Computed values

Q: What does r2SCAN+SOC give for the (0001) surface of Ta3Mo4 (space group R-3m) (13.0 Å film)?
A: The density of states within about 0.2 eV of the Fermi level is 0.720 states/eV per atom.

Task: estimate the HISS result for TaPd<sub>2</sub> (space group Immm, #71).
Answer: density of states within about 0.2 eV of the Fermi level 0.459 states/eV per atom and mean Fermi velocity 6.340 10⁵ m/s

Task: estimate the TM result for a ScMnSi(100) slab (space group P4/nmm, #129) (9.4 Å thick).
Answer: density of states within about 0.2 eV of the Fermi level 0.763 states/eV per atom, spin polarisation near the Fermi level -18.57 % and largest spin moment on one atom 2.762 μB

Q: What does HISS give for a Rh<sub>2</sub>NiAl<sub>3</sub>(110) slab (space group P4/mmm, #123) (8.4 Å thick)?
A: The density of states within about 0.2 eV of the Fermi level is 0.297 states/eV per atom.